Al3Ga3N5P (P1) | HSE | average bond length from Ga to its 3 closest atoms 1.991 Å
CoNi5(100) (Cmmm), 10.4 Å thick | r²SCAN | specific surface energy 2.5 J/m^2
CaSe2Y (P4/mmm) | r²SCAN | lattice parameter along the a axis 4.114 Å | c lattice constant 5.824 Å
AsSe5Zr4 (C2/m) | LDA (remark: doubtful: it includes the strain energy of another functional's geometry) | enthalpy of formation -1.4 eV atom⁻¹
NSi3Ta5 (P6_3/mcm), neutral Ta vacancy (17-fold site), supercell of 36 atoms | GGA-PBEsol | DOS near EF (about ±0.4 eV) 0.415 states/eV per atom
AlNi2Pt6(100) (C2/m), 8.1 Å thick | N12 | magnetization M 0.2 μB/atom
Ga2In2Mg (P4/mbm), Tl replacing In, 1 out of 12 | MACE-MPA-0 (machine-learned potential) | energy of substitution 0.1 eV
AgCNO (P2_1/m), Co replacing Ag, 1 out of 8 | rVV10 | net spin magnetization integrated over the cell 2 μ_B | maximum atom-resolved spin moment 1.758 μ_B